Computed values

rev-vdW-DF2 gives SiH<sub>2</sub>Cl<sub>2</sub> adsorbed on the Si-terminated Mo<sub>3</sub>Si(110) surface pre-covered by 14.8 F nm⁻² (A = 1.35 nm²) (remark: this method missed its lab check on clean surfaces; the surface itself rearranges; the layer rearranges into a lower form than its reference; it may split as it lands; an adsorbed state may be short-lived; may include a further rebuilding of the surface; it binds differently on the clean surface) a weakening of adsorption relative to the clean surface (positive if weaker) of 1.25 eV.
RPBE-D3//r2SCAN+rVV10 predicts that RuO<sub>4</sub> on Si(100)(2×1) with a single NH<sub>2</sub> and a single H on each dimer, the NH<sub>2</sub> groups aligned on one side of the row (coverage 0.85 per nm², reacted: split into RuO (on Si) and 3 × O (on Si), 3 Ru-O bonds opened) (remark: not checked against measurements; other products may be lower) has a reaction energy for chemisorption from the gas, with reaction at the surface (negative = exothermic) of -6.21 eV.
r2SCAN ΔSCF gives an In atom (with a share of the trapped electrons; neighbours O at 2.12, 2.16, 2.24 and 2.29 Å; nearest metal In at 3.07 Å; 1.69 Å from the defect) at an O vacancy (charge 0; the missing O was bonded to 4 In; nearest metals In at 1.7 Å, In at 1.9 Å, In at 2.3 Å, In at 2.4 Å and Ga at 3.5 Å) in amorphous In-Ga oxide (In:Ga = 2:1) (remark: not checked against measurements; a learned potential made the glass; it may ionize in a larger cell) a ΔE<sub>B</sub>(In 3d) with respect to the pristine-film In average of -0.13 eV.
G0W0 from r2SCAN + r2SCAN relaxation energies gives substitutional germanium on the phosphorus site in cubic AlGa<sub>3</sub>P<sub>4</sub> (space group #215) (alloy with an ordered atomic arrangement) (remark: not converged with the cell's size; not checked against measurements) an ε(0/-1) − E<sub>v</sub> of 0.56 eV.